Calculated properties

According to DFT-PBEsol, randomly placed Ta atoms on Al sites in NiAl (Pm-3m) (11.8 per 100 lattice sites, or 24% of the Al sites, begun with parallel moments) has a shortest Ta–Ta distance of 2.62 Å, a smallest separation between any tantalum atom and its nearest aluminum neighbour of 2.79 Å, a smallest separation between any tantalum atom and its nearest nickel neighbour of 2.41 Å, a shortest Al–Al distance of 2.72 Å, a smallest separation between any aluminum atom and its nearest nickel neighbour of 2.28 Å and a shortest Ni–Ni distance of 2.49 Å.